Li$_4$CrNbW$_2$O$_{12}$ (P1) was studied in r2SCAN+U, where its hole effective mass m$_h$* at 9° from [010] equals 4.2 m_0 and its hole effective mass at 9 degrees from the crystallographic a direction equals 9.3 m_0. Within DFT (r2SCAN), Ba$_{13}$In$_2$ (P$\bar{1}$) is found to have a computed E$_{gap}$ of 0.00 eV. Within DFT (r2SCAN), Bi$_3$BO$_6$ (Pnma) is found to have a per-atom electron population of the occupied Bi(6s) states of 1.8, an occupied Bi 6s band center relative to the valence band maximum of -8.69 eV, a per-atom electron population of the occupied Bi(6p) states of 1.4, an occupied Bi 6p band center relative to the valence band maximum of -4.10 eV, a per-atom electron population of the occupied B(2p) states of 1.0 and an occupied B 2p band center relative to the valence band maximum of -5.55 eV. Within r2SCAN+U, Bi$_2$MnSnO$_6$ (R3) is found to have a magnetic moment of 0.00 μB/atom. Within DFT (r2SCAN), Y$_4$ScIn$_2$ (R$\bar{3}$m) is found to have an electronic DOS at the Fermi energy of 0.80 per eV per atom. Within DFT (r2SCAN), Ti$_6$CuSe$_2$ (P$\bar{6}$2m) is found to have a volume-specific absorption cross-section σ$_{abs}$/V of a small sphere in H₂O (400–700 nm) of 14 μm²/μm³ and a volume-specific absorption cross-section σ$_{abs}$/V of a small sphere in H₂O (700–1350 nm) of 4.4 μm²/μm³. Within r2SCAN+rVV10, GaMo$_3$Te$_3$ (P6$_3$/m) is found to have a formation enthalpy of -0.21 eV per atom. When Ga0.5In0.5As (alloy, F-43m) is measured, the pressure slope of the gap is 109.5 meV/GPa. Within r2SCAN+rVV10, CuAu-I ordered InGaAs$_2$ is found to have a bandgap pressure coefficient α$_P$ of 91.7 meV/GPa, a computed hydrostatic deformation potential of the gap (dE_g/dlnV) of -6.10 eV, a computed rate of change of the minimum vertical gap with the natural logarithm of volume of -6.10 eV and a bulk modulus under hydrostatic loading of 66.5 GPa.